Calculated properties

crystal & case & method & remark & net Mo atom uptake per ALD cycle at 100 °C [atoms/nm²] & net Mo atom uptake per ALD cycle at 200 °C [atoms/nm²] & net Mo atom uptake per ALD cycle at 300 °C [atoms/nm²] \\
\hline
Mo(acac)3/O$_{3}$ thermal ALD of Mo on the Mo(110) substrate with an extra H$_{2}$ step ending each cycle & doses: 10 Pa for 2 s then 100 Pa for 10 s then 100 Pa for 10 s, with 5 s purges, acac: acetylacetonate & a mean-field microkinetic model on RPBE//rev-vdW-DF2 (worse than guessing on published processes) & this model missed its lab check; the precursor already loosens a ligand as it lands; the model has no sink for the precursor's carbon, so any that stays limits growth; saturation is unsure, as dense layers rebuild the surface; no growth of Mo, with solid Mo4O11 favoured; that may be false, as this functional puts deposition too far uphill & 0.00 & 0.00 & 0.00 \\